TaTi3Si2Ge2 in Pmmm, orthorhombic, uniaxial strain ε = +1.5% along [010]; r²SCAN; longest distance from Ta to its first shell of neighbours 2.971 Å; mean transverse strain -0.298 %
SrLaScO4 in I4mm, tetragonal; HSE; theoretical smallest direct gap 4.919 eV
Ni in Fm-3m; DFT-LDA; elastic Debye temperature 527.4 K; vs measured: Debye temperature 390 K (295 K)
Sn3Se5S, nanosheet, +1% in-plane biaxial strain; PET-OMAD-S (machine-learned potential); energy relative to the unstrained cell 1.950 meV/atom; mean in-plane stress, positive in tension 0.739 N/m
LiGe3P3 in Pmc21; GGA-PBE; formation energy -0.20 eV/atom
ordered GaP0.5As0.5 in P3m1, trigonal; GFN1-xTB (tight binding); bulk modulus 63 GPa
Y4PO4I in C2/m, monoclinic; r²SCAN; mean electron effective mass 1.72 m_e
MoSSe, sheet, +2% biaxial strain in its plane; GGA-PBE (remark: doubtful); ionization energy 5.89 eV
InAl2P3 in Cmc21, orthorhombic, (001) in-plane biaxial strain of -2.25%, no out-of-plane cell relaxation; HSE06@PBE; theoretical smallest direct gap 2.858 eV
Pb2Cd2SnSe5 in R3m; TPSS (remark: doubtful: it includes the strain energy of another functional's geometry); formation energy -0.53 eV/atom
SrPbSnTiO6 in I-4, tetragonal, -0.75% (100) biaxial strain; DFT-LDA; hole mass (harmonic mean over directions) 1.308 m_e; energy relative to the unstrained cell 1.606 meV/atom; mean in-plane stress, positive in tension -2.603 GPa
ordered Sn0.1Ge0.9 in Imm2, orthorhombic, uniaxial strain ε = -0.8% along [001]; DFT-LDA; density of states within about 0.2 eV of the Fermi level 0.024 states/eV per atom; energy relative to the unstrained cell 0.382 meV/atom; uniaxial stress, positive in tension -0.656 GPa